Simulation summary

formula & symmetry & system & functional & work function Φ [eV] \\
\hline
tetragonal Zr3Ge(111) surface & P42/n & - & r2SCAN+rVV10 & 3.90 \\
orthorhombic Er2Os(001) surface & Pnma & - & r2SCAN meta-GGA & 3.20 \\
trigonal NiAuBi2(11-20) surface & P-3m1 & non-spin-polarized & r2SCAN+rVV10 & 4.41 \\
monoclinic NdCu2Sn2(40-1) surface & C2/m & - & r2SCAN+rVV10 & 4.11 \\
trigonal Ti3Mn2Rh(20-21) surface & P-3m1 & - & r2SCAN meta-GGA & 3.65 \\
hexagonal NdGa3(10-11) surface & P63/mmc & - & r2SCAN meta-GGA & 4.06 \\
monoclinic Zr2CoP(012) surface & P21/m & non-spin-polarized & DFT (PBEsol) & 3.97 \\
cubic Ca4Ir6O19(100) surface & I23 & - & r2SCAN meta-GGA & 5.28 \\
hexagonal GaHf3N2(10-12) surface & P63/mmc & - & DFT (PBEsol) & 3.49 \\
orthorhombic CuRhSnS4(011) surface & Imma & - & r2SCAN meta-GGA & 5.23 \\
orthorhombic Er2SbSe(102) surface & Pmmn & - & r2SCAN meta-GGA & 3.14 \\
Sc6As5Te & C2/m & (131) surface & r2SCAN+rVV10 & 3.90 \\
cubic Nb6RhPd(321) surface & Pm-3 & - & r2SCAN meta-GGA & 3.89 \\
rhombohedral Mn4Co3(11-20) surface & R-3 & - & r2SCAN meta-GGA & 3.90 \\
hexagonal Ta5N6(0001) surface & P63/mcm & - & DFT (PBEsol) & 3.68 \\
monoclinic Fe2CoAl8(40-1) surface & C2/m & - & r2SCAN meta-GGA & 3.97 \\
orthorhombic GdPdIn(101) surface & Pnma & - & r2SCAN meta-GGA & 4.02 \\
cubic In3VO6(111) surface & Ia-3 & - & r2SCAN meta-GGA & 4.29 \\
trigonal Zr2O(2-1-11) surface & P-31m & - & r2SCAN meta-GGA & 3.65 \\
orthorhombic Mn5Fe5Si6(010) surface & Amm2 & - & r2SCAN meta-GGA & 4.89 \\
Ta3Ru4Cu & Pmmm & (011) surface & r2SCAN meta-GGA & 4.00 \\
orthorhombic Ti2TcSi6(021) surface & C222 & - & r2SCAN meta-GGA & 4.53 \\
rhombohedral Ca2RuZn3(11-23) surface & R-3m & - & r2SCAN meta-GGA & 3.12 \\
orthorhombic Ca3Bi2O(150) surface & Cmcm & - & r2SCAN meta-GGA & 3.76 \\
tetragonal Bi2NiO6(110) surface & P42/mnm & - & r2SCAN meta-GGA & 6.52 \\
cubic Y12Ni6Tl(411) surface & Im-3 & - & r2SCAN meta-GGA & 3.01 \\
tetragonal LiPdIn4(211) surface & I4/mcm & - & r2SCAN+rVV10 & 3.80 \\
tetragonal BaSnP(210) surface & P4/nmm & - & r2SCAN meta-GGA & 3.22 \\
tetragonal Sc3Si(130) surface & P42/n & - & r2SCAN meta-GGA & 3.33 \\
orthorhombic V3MnIr4(221) surface & Cmmm & - & r2SCAN meta-GGA & 4.71 \\
trigonal Nb2W3Mo4(21-33) surface & P-3m1 & - & r2SCAN meta-GGA & 4.00 \\
triclinic GeMoO2(001) surface & P-1 & - & r2SCAN meta-GGA & 4.23 \\